Computed values

* Ti(NH3)Cp adsorbed on N/Ti-terminated TiN(100): rev-vdW-DF2 shortest bond from adsorbate Ti to surface N 1.94 Å, shortest bond from adsorbate Ti to surface Ti 2.90 Å, longest Ti-C bond length within the adsorbate 2.41 Å, longest C-C bond length within the adsorbate 1.44 Å, Ti-N bond length within the adsorbate 2.25 Å
* Al2O3 on In3GaZn2O8 (both amorphous), In atom (bonded to 6 O at 2.07 to 2.46 Å; 3.1 Å from the defect's centre; 1.4 Å into the amorphous In3GaZn2O8 from the interface) at interstitial H (charge +1; 1.2 Å into the amorphous Al2O3 from the interface) in a stack: HSE06 (remark: one small model of the interface; includes a wider rearrangement of the stack) intrinsic-atomic-orbital (IAO) charge of In (ground state) 1.22 e
* Pbcn Hf0.5Zr0.5O2 (010) slab in vacuum (2 cation layers), indexed on a 4.9 × 5.7 × 5.2 Å cell, Hf and Zr in alternate planes, bare: one-shot HSE06 on r²SCAN+rVV10 orbitals and geometries (remark: not checked against measurements; it may have no barrier to the lower form; only metastable; the k-mesh can miss a band edge) electron affinity (from the bulk band edge, face with the higher vacuum level) 0.07 eV, electron affinity (from the bulk band edge, face with the lower vacuum level) -0.21 eV
* 4H-SiC(0001) surface functionalized with one OH at each top-layer Si site, C atom (bonded to 3 H and O; one of 4 alike) of intact adsorbed Hf(OMe)4, coverage 1.02 per nm²: r²SCAN ΔSCF on r²SCAN+rVV10 geometries (remark: its lab check passed, but had no case like this; an idealized termination) core-level C 1s binding energy (from the vacuum level of the adsorbate-free surface, calibrated to one measured line) 290.57 eV, core-level C 1s binding-energy shift (relative to the substrate's own line) 2.91 eV, initial-state part of the C 1s shift (relative to the substrate's own line) 0.76 eV, final-state (screening) part of the C 1s shift (relative to the substrate's own line) 2.15 eV
* the gas-phase dissociation Ni(O2CH)2 → Ni(O2CH) + O2CH: r²SCAN-D4//ωB97X-D3(BJ) (remark: not checked against measurements; a ground state's spin is unsure) bond dissociation energy at 0 K 4.21 eV
* Ti-N cleavage by aqueous HF2⁻ etchant on surface-oxidized Ti nitride (surface cluster model Ti(OH)3-NH2), 3 further explicit waters, etchant at 1 mol/L, a path on which the metal first binds the new group: r²SCAN-D4/SMD//B3LYP-D4 (remark: this method missed its lab check; includes the metal's uptake of water; the metal may hold too few waters) Gibbs energy of the product complex relative to the separated reactants (25 °C) -62.2 kJ/mol
* bare amorphous Al2O3, reaction AlCl3* + TMEDA(g) → AlCl3(TMEDA)* (TMEDA = tetramethylethylenediamine) at a top Al atom (originally bonded to 3 O), 1.11 nm² cell: RPBE//r²SCAN+rVV10 (remark: not checked against measurements; a state may be metastable; one patch of a glass that a learned potential made) reaction energy of the ligand's uptake 0.18 eV
* the gas-phase dissociative ionization e⁻ + TeH(NCO) → TeH + NCO⁺ + 2 e⁻: B2GP-PLYP-D3(BJ)//ωB97X-D3(BJ) (remark: not checked against measurements) thermochemical threshold energy at 0 K 14.21 eV
* tetragonal HfSiO4 [I41/amd, no. 141], substitutional N on the O site (N_O), in its lowest form at each charge: r²SCAN (remark: not checked against measurements) transition level above valence band (0/-1) 1.80 eV, pressure coefficient of the transition level's height above the valence band (0/-1) 4 meV/GPa, pressure coefficient of the transition level's depth below the conduction band (0/-1) 20 meV/GPa
* amorphous SiO2 with a surface OH density of 4.1 nm⁻², reaction O-H* + WF6 → O-WF5* + HF (first ligand exchange), 1.45 nm² cell: transition-state theory on HSE06-D3(BJ)//r²SCAN+rVV10 with a ωB97M-V cluster correction (remark: r2SCAN+rVV10 missed its lab check on barriers; one patch of a glass that a learned potential made; the products lie above the transition state) log10 of the rate constant of crossing the barrier in s⁻¹ (from the adsorbed state, 300 °C) 5.9, log10 of the rate constant of crossing the barrier in s⁻¹ (from the adsorbed state, 400 °C) 6.7
* zircon-type ZrSiO4, substitutional La on the Zr site (La_Zr), in its lowest form at each charge: HSE06 (remark: not checked against measurements) relaxation volume (charge 0) 18.3 Å³
* pristine Co(0001), reaction C4H9S* + H2O → BuSH + OH* at a full inhibitor layer of butanethiol (bound by BuSH → C4H9S* + ½ H2; 6.1 per nm²), 1.47 nm² cell: r²SCAN+rVV10 (remark: this method missed its lab check on layers' densities and losses; a higher saddle may lie on the way) transition-state energy (relative to the separated reactants) 1.11 eV, largest barrier from a minimum on the path itself 0.94 eV
* amorphous SiOCN with 11% H (modelled as Si40O40N18C10H14), reaction Si-N + H2O → Si-OH + H-N of one molecule with one Si-N bond, at one 1.72 Å bond picked as typical, with the attacked Si bonded to 2 O and 2 N, and the leaving N to 3 Si at angles of 122° and 127° to the bond: r²SCAN+rVV10 (remark: the glass is a bond-switching model; the attacked bond doesn't fully break) zero-point correction to the transition-state energy (relative to the free gas and the empty glass) 0.00 eV, zero-point correction to the reaction energy (from the free gas and the empty glass) 0.12 eV
* single gas-phase pair of neutral Cl and Cd atoms, lowest electronic state found, relative to the separate atoms: scalar-relativistic Hartree-Fock (remark: not checked against measurements) interaction energy (2.2 Å apart) -1.483 eV
* (2×2)-O/Ru(0001) (0.25 ML, hcp hollow), surface Ru atom (bonded to 9 Ru, and to Cl of the adsorbate; 1.2 Å below the adsorbate-free surface's top heavy atom; one of 4 alike) beside reacted SnCl4 (split into Cl3Sn (on O and Ru) and Cl (on Ru)), coverage 0.99 per nm²: RPBE ΔSCF on r²SCAN+rVV10 geometries (remark: its lab check passed, but had no case like this; other products may be lower) core-level Ru 3d5/2 binding energy (from the Fermi level, calibrated to one measured line) 279.71 eV, core-level Ru 3d5/2 binding-energy shift (relative to the substrate's own line) -0.29 eV
* Si–N bond cleavage in the silicon oxynitride cluster model Si(OSiH3)3-NHSiH3 by HF in aqueous solution, 3 further explicit waters, etchant at 1 mol/L, associative path: PBE0-D3(BJ)/SMD//B3LYP-D4 (remark: this method missed its lab check) Gibbs energy of the product complex relative to the separated reactants (25 °C) -2.7 kJ/mol